First-principles data

trigonal Na₂BePbP₂ in P3m1, No. 156
functional: HSE06
mean electron effective mass: 0.41 electron masses

orthorhombic Au₂GeSe₃ in Cmc2₁, No. 36, -1.5% isotropic strain within the (100) plane
functional: r²SCAN+D3(BJ)
mean electron effective mass: 0.35 electron masses

tetragonal SrPbSe₂ in P4/mmm, No. 123
functional: PBEsol
mean electron effective mass: 0.13 electron masses

monoclinic Na₂In₂S₃Te in C2, No. 5, fixed Ag₂In₂S₃Te cell
functional: AM05
mean electron effective mass: 0.25 electron masses

orthorhombic Hf₂SnGeO₈ in Cmmm, No. 65
functional: SG4
mean electron effective mass: 0.34 electron masses

orthorhombic CaB₄O₇ in Cmcm, No. 63, +1.2% isotropic strain within the (001) plane
functional: PBEsol
mean electron effective mass: 0.71 electron masses

triclinic Ta₂O₅ in P1̄, No. 2, fixed V₂O₅ cell
functional: rVV10
mean electron effective mass: 1.43 electron masses

rhombohedral Pb₂BiNbO₆ in R3, No. 146
functional: optB88-vdW
mean electron effective mass: 0.94 electron masses

C5H13O3P in P21/c, at 1 GPa
functional: HSE06+D3
mean electron effective mass: 0.67 electron masses

hexagonal La₂O₃, under uniaxial strain of -2% in the [112̄0] direction
functional: PBEsol
remark: doubtful
mean electron effective mass: 1.32 electron masses

orthorhombic Li₂ZnGeS₂Se₂ in Fmm2, No. 42
functional: PBEsol
remark: doubtful
mean electron effective mass: 0.22 electron masses

orthorhombic Si₂CN₄ in Aea2, No. 41, under uniaxial strain of +0.5% in the [010] direction
functional: PBEsol
mean electron effective mass: 1.00 electron masses